{"compound": "magnesium metasilicate(100)", "space_group": "C2/m", "system": "20.7 Å thick film", "method": "GGA-PBEsol", "mean distance to the closest neighbouring atom [Å]": 1.775, "extent of the slab's atomic coordinates along the surface normal [Å]": 19.57, "minimum nearest-neighbour distance [Å]": 1.622}
{"compound": "skippenite (Bi2Se2Te)", "space_group": "R-3m", "system": "sheet, 1 layer", "method": "PBE+D3(BJ)", "E_vac − E_CBM [eV]": 4.70}
{"compound": "HfO2", "space_group": "Pca21", "system": "(100) surface, 7.8 Å film", "method": "GGA-PBEsol", "mean distance to the closest neighbouring atom [Å]": 1.994, "extent of the slab's atomic coordinates along the surface normal [Å]": 7.296, "minimum nearest-neighbour distance [Å]": 1.963}
{"compound": "GeAs", "system": "Al substituting for Ge (site 3 of 3) in a sheet, 16.7% Al", "method": "r²SCAN", "lattice parameter a [Å]": 3.738, "distance between the outermost atomic planes [Å]": 5.005, "⟨d⟩ from the doped site to its 4 NNs [Å]": 2.514, "relative change in area per atom [%]": -0.671}